face-centered cubic magnesium by EAM (force field) → B_0 34 GPa; vs experiment: Mg (hcp, P63/mmc): bulk modulus 36 GPa
Ba2BiTaO6 in R-3, -2% biaxial strain in the (0001) plane by PBEsol → volume 15 Å³ per atom
TaNbN2 in P-6m2, on the lattice of TaVN2 by PBE → electronic density of states near the Fermi level (within about 0.2 eV) 0.090 states/eV per atom
FeCoB in Ima2 by PET-OMat-S (machine-learned potential) → formation energy -0.3 eV per atom